Calculated properties

crystal & symmetry & case & method & result \\
\hline
TaW2N3 & Amm2 & +3% biaxial strain in the (100) plane & revPBE & density of states within about 0.2 eV of the Fermi level 0.488 states/eV per atom \\
Gd2Ni5Si4 & C2/m & - & PBE+U & largest spin moment on one atom 6.920 μB \\